Calculated properties

Q: What does r2SCAN with semicore states give for an O atom (bonded to 1 In and 3 Zn at 1.97 to 2.26 Å) in amorphous In-Ga-Zn oxide (In:Ga:Zn = 1:1:4) (defect-free, quenched sample 5) (remark: such values missed their lab check; a learned potential made the glass)?
A: The quadrupole coupling C_Q of ¹⁷O is 2.66 MHz.

Q: What does r2SCAN with semicore states give for an O atom (bonded to 3 Ga and 1 Zn at 1.85 to 2.29 Å) in amorphous ternary oxide containing gallium and zinc in a mole ratio of 2 to 1 (pristine structure from quench run 3) (remark: such values missed their lab check; a learned potential made the glass)?
A: The quadrupole coupling C_Q of ¹⁷O is 2.31 MHz.

Q: What does r2SCAN with semicore states give for an O atom (bonded to 1 In, 1 Ga and 2 Zn at 1.93 to 2.07 Å) in amorphous indium gallium zinc oxide with an atomic ratio of In:Ga:Zn = 1:2:1 (pristine structure from quench run 8) (remark: such values missed their lab check; a learned potential made the glass)?
A: The quadrupole coupling C_Q of ¹⁷O is 2.81 MHz.

Q: What does r²SCAN give for an O atom (bonded to 3 In and 1 Ga; 3.13 Å from the defect) at an O vacancy (charge +2; the missing O was bonded to 2 In and 1 Ga; nearest metals Ga at 2.0 Å, In at 2.2 Å, In at 2.5 Å, Ga at 3.3 Å and Zn at 3.6 Å) in amorphous In-Ga-Zn oxide (In:Ga:Zn = 2:1:2) (remark: such values missed their lab check; a learned potential made the glass; includes a lasting rearrangement of the glass)?
A: The quadrupole coupling C_Q of ¹⁷O is 2.54 MHz and the field-gradient asymmetry η is 0.64.

Q: What does LAK on r2SCAN geometries give for an O atom (bonded to 1 In and 3 Zn; 3.51 Å from the defect) at two interstitial H from a split H2 (charge 0; as one H on metal and a hydroxyl; the metals nearest to either H are Zn at 1.6 Å, Zn at 2.3 Å, Zn at 2.4 Å, Zn at 2.4 Å and Zn at 2.6 Å) in amorphous ternary oxide containing indium and zinc in a mole ratio of 1 to 3 (remark: such values missed their lab check; a learned potential made the glass)?
A: The quadrupole coupling C_Q of ¹⁷O is -2.25 MHz.

Task: estimate the HSE06 on r2SCAN geometries result for an O atom (bonded to 3 Ga; 3.88 Å from the defect) at an O vacancy with one H 2.1 Å away (charge -1; as H on metal; the missing O was bonded to 3 Ga; the metals nearest to the vacant site are Ga at 1.4 Å, Ga at 1.6 Å, Ga at 2.2 Å, Ga at 3.2 Å and Ga at 3.6 Å) in amorphous Ga2O3 (remark: such values missed their lab check; a learned potential made the glass; metals trap two of the electrons).
Answer: quadrupole coupling C_Q of ¹⁷O 6.33 MHz

Q: What does r²SCAN give for an O atom (bonded to 1 In, 1 Ga and 2 Zn; 3.16 Å from the defect) at interstitial H (charge +1; as a hydroxyl; nearest metals Ga at 2.7 Å, Ga at 2.7 Å, In at 2.8 Å, In at 2.8 Å and In at 3.0 Å) in amorphous indium gallium zinc oxide with an atomic ratio of In:Ga:Zn = 4:1:1 (remark: such values missed their lab check; a learned potential made the glass)?
A: The quadrupole coupling C_Q of ¹⁷O is -3.00 MHz and the field-gradient asymmetry η is 0.52.

Task: estimate the r2SCAN with semicore states result for an O atom (bonded to 1 In and 3 Zn at 2.01 to 2.21 Å) in amorphous ternary oxide containing indium and zinc in a mole ratio of 1 to 2 (pristine structure from quench run 7) (remark: such values missed their lab check; a learned potential made the glass).
Answer: quadrupole coupling C_Q of ¹⁷O 3.22 MHz

Q: What does r2SCAN with semicore states give for an O atom (bonded to 2 In and 1 Ga at 1.81 to 2.18 Å) in amorphous ternary oxide containing indium and gallium in a mole ratio of 3 to 1 (pristine structure from quench run 8) (remark: such values missed their lab check; a learned potential made the glass)?
A: The quadrupole coupling C_Q of ¹⁷O is 2.97 MHz.

Q: What does HSE06 on r2SCAN geometries give for an O atom (bonded to 4 In; 1.92 Å from the defect) at interstitial H (charge +1; as a hydroxyl; nearest metals In at 2.6 Å, In at 2.7 Å, In at 2.8 Å, In at 2.9 Å and In at 2.9 Å) in In$_2$O$_3$ in the amorphous phase (remark: such values missed their lab check; a learned potential made the glass)?
A: The quadrupole coupling C_Q of ¹⁷O is -2.31 MHz.

Task: estimate the HSE06 on r2SCAN geometries result for an O atom (neighbours In at 2.07 Å (which has 5 O), In at 2.08 Å (5 O), In at 2.17 Å (6 O); 2.62 Å from the defect) at an O vacancy (charge 0; the missing O was bonded to 3 In and 1 Zn; nearest metals In at 2.1 Å, In at 2.1 Å, Zn at 2.6 Å, In at 2.9 Å and Zn at 3.7 Å) in amorphous indium gallium zinc oxide with an atomic ratio of In:Ga:Zn = 10:1:1 (remark: such values missed their lab check; a learned potential made the glass; the sign means little, as η is near 1).
Answer: quadrupole coupling C_Q of ¹⁷O -4.16 MHz and field-gradient asymmetry η 0.90

Q: What does r²SCAN give for an O atom (bonded to 1 In and 3 Zn; 2.91 Å from the defect) at an O vacancy holding one H (charge -1; as H on metal; the missing O was bonded to 1 Ga and 2 Zn; nearest metals Zn at 1.2 Å, Zn at 1.8 Å, Ga at 1.9 Å, Zn at 3.3 Å and Ga at 3.8 Å) in amorphous InGaZnO4 of low density (5.53 g/cm³) (remark: such values missed their lab check; a learned potential made the glass; it may ionize in a larger cell; metals trap two of the electrons, and in HSE06 such forms are almost never as stable as charge +1)?
A: The quadrupole coupling C_Q of ¹⁷O is 1.71 MHz and the field-gradient asymmetry η is 0.77.

Task: estimate the HSE06 on r2SCAN geometries result for an O atom (neighbours Ga at 1.92 Å (which has 5 O), In at 2.06 Å (5 O), In at 2.12 Å (5 O); 2.67 Å from the defect) at interstitial H (charge -1; as H on metal; nearest metals Zn at 1.7 Å, In at 1.8 Å, In at 2.6 Å, In at 3.3 Å and Ga at 3.7 Å) in amorphous indium gallium zinc oxide with an atomic ratio of In:Ga:Zn = 3:2:1 (remark: such values missed their lab check; a learned potential made the glass; usually not the lowest form at this charge).
Answer: quadrupole coupling C_Q of ¹⁷O 4.56 MHz and field-gradient asymmetry η 0.56

Q: What does HSE06 on r2SCAN geometries give for an O atom (bonded to 2 In and 2 Ga; 3.07 Å from the defect) at an O vacancy (charge 0; the missing O was bonded to 4 In; nearest metals In at 1.7 Å, In at 1.9 Å, In at 2.3 Å, In at 2.4 Å and Ga at 3.5 Å) in amorphous ternary oxide containing indium and gallium in a mole ratio of 2 to 1 (remark: such values missed their lab check; a learned potential made the glass; it may ionize in a larger cell)?
A: The quadrupole coupling C_Q of ¹⁷O is 2.34 MHz.

Q: What does r2SCAN with semicore states give for an O atom (bonded to 3 In and 1 Zn at 1.96 to 2.30 Å) in amorphous In-Ga-Zn oxide (In:Ga:Zn = 3:1:1) (defect-free, quenched sample 8) (remark: such values missed their lab check; a learned potential made the glass)?
A: The quadrupole coupling C_Q of ¹⁷O is 1.70 MHz.

Q: What does r²SCAN give for an O atom (bonded to 2 Ga and 2 Zn; 3.38 Å from the defect) at an O vacancy (charge 0; the missing O was bonded to 1 Ga and 2 Zn; nearest metals Ga at 1.5 Å, Zn at 1.8 Å, Zn at 2.1 Å, Ga at 2.8 Å and Ga at 3.3 Å) in amorphous ternary oxide containing gallium and zinc in a mole ratio of 1 to 1 (remark: such values missed their lab check; a learned potential made the glass)?
A: The quadrupole coupling C_Q of ¹⁷O is -4.17 MHz and the field-gradient asymmetry η is 0.50.

Task: estimate the r2SCAN with semicore states result for an O atom (bonded to 2 Ga and 2 Zn at 1.85 to 2.13 Å) in amorphous ternary oxide containing gallium and zinc in a mole ratio of 5 to 1 (pristine structure from quench run 6) (remark: such values missed their lab check; a learned potential made the glass).
Answer: quadrupole coupling C_Q of ¹⁷O 3.66 MHz

Task: estimate the HSE06 on r2SCAN geometries result for an O atom (bonded to 1 In and 2 Ga; 3.33 Å from the defect) at an O vacancy (charge 0; the missing O was bonded to 2 In and 1 Ga; nearest metals Ga at 1.6 Å, In at 2.0 Å, In at 2.3 Å, In at 3.6 Å and In at 3.7 Å) in amorphous ternary oxide containing indium and gallium in a mole ratio of 1 to 1 (remark: such values missed their lab check; a learned potential made the glass).
Answer: quadrupole coupling C_Q of ¹⁷O 6.18 MHz

Task: estimate the r²SCAN result for an O atom (bonded to 4 Zn; 3.89 Å from the defect) at an O vacancy holding two H (charge 0; as two H on metals; the missing O was bonded to 4 Zn; nearest metals Zn at 1.6 Å, Zn at 2.1 Å, Zn at 2.1 Å, Zn at 2.7 Å and Zn at 3.5 Å) in amorphous ternary oxide containing gallium and zinc in a mole ratio of 1 to 5 (remark: such values missed their lab check; a learned potential made the glass; includes a lasting rearrangement of the glass).
Answer: quadrupole coupling C_Q of ¹⁷O 1.78 MHz and field-gradient asymmetry η 0.60

Q: What does r²SCAN give for an O atom (bonded to 1 Ga and 3 Zn; to 1 Ga and 2 Zn without the defect; 3.71 Å from the defect) at interstitial H (charge +1; as a hydroxyl; nearest metals Ga at 2.4 Å, Ga at 2.4 Å, Zn at 2.4 Å, Ga at 2.8 Å and Zn at 3.1 Å) in amorphous indium gallium zinc oxide with an atomic ratio of In:Ga:Zn = 1:4:1 (remark: such values missed their lab check; a learned potential made the glass)?
A: The quadrupole coupling C_Q of ¹⁷O is -2.28 MHz and the field-gradient asymmetry η is 0.18.

Task: estimate the r2SCAN with semicore states result for an O atom (bonded to 2 In and 2 Zn at 2.00 to 2.21 Å) in amorphous ternary oxide containing indium and zinc in a mole ratio of 1 to 5 (pristine structure from quench run 5) (remark: such values missed their lab check; a learned potential made the glass).
Answer: quadrupole coupling C_Q of ¹⁷O 2.26 MHz

Q: What does HSE06 on r2SCAN geometries give for an O atom (bonded to 1 Ga and 2 Zn; 3.69 Å from the defect) at an O vacancy (charge +2; the missing O was bonded to 1 Ga and 2 Zn; nearest metals Zn at 1.7 Å, Ga at 2.6 Å, Zn at 3.1 Å, Zn at 3.2 Å and Ga at 3.3 Å) in amorphous ternary oxide containing gallium and zinc in a mole ratio of 1 to 2 (remark: such values missed their lab check; a learned potential made the glass)?
A: The quadrupole coupling C_Q of ¹⁷O is 4.95 MHz.

Task: estimate the HSE06 on r2SCAN geometries result for an O atom (bonded to 2 In, 1 Ga and 1 Zn; 2.94 Å from the defect) at interstitial H (charge +1; as a hydroxyl; nearest metals In at 2.5 Å, In at 2.6 Å, In at 2.7 Å, Ga at 2.7 Å and Zn at 3.0 Å) in amorphous indium gallium zinc oxide with an atomic ratio of In:Ga:Zn = 5:1:6 (remark: such values missed their lab check; a learned potential made the glass; the sign means little, as η is near 1).
Answer: quadrupole coupling C_Q of ¹⁷O 2.85 MHz

Q: What does r²SCAN give for an O atom (bonded to 2 In and 2 Zn; 4.00 Å from the defect) at an O vacancy with one H 2.6 Å away (charge -1; as H on metal; the missing O was bonded to 3 In and 1 Zn; the metals nearest to the vacant site are In at 1.8 Å, Zn at 2.3 Å, In at 2.3 Å, In at 2.6 Å and Zn at 2.8 Å) in amorphous indium gallium zinc oxide with an atomic ratio of In:Ga:Zn = 2:1:3 (remark: such values missed their lab check; a learned potential made the glass; it may ionize in a larger cell; metals trap two of the electrons, and in HSE06 such forms are almost never as stable as charge +1)?
A: The quadrupole coupling C_Q of ¹⁷O is 3.48 MHz and the field-gradient asymmetry η is 0.41.